Calculated properties

Calculations on the reaction Ti(N(CH3)2)2Cl2* → Ti(N(CH3)2)Cl2* + N(CH3)2* on Al-terminated Al3Ti(110) with optB88-vdW//rev-vdW-DF2 (remark: the same calculation in rev-vdW-DF2 missed its lab check) yield a reaction barrier measured from the adsorbed reactant of 0.66 eV and an ETS − E(gas-phase reactant) of -1.58 eV.
Calculations on the reaction Al(N(CH3)3)* → Al* + N(CH3)3* on Al-terminated γ-TiAl(110) with rev-vdW-DF2 (remark: this method missed its lab check) yield a reaction barrier measured from the adsorbed reactant of 0.86 eV.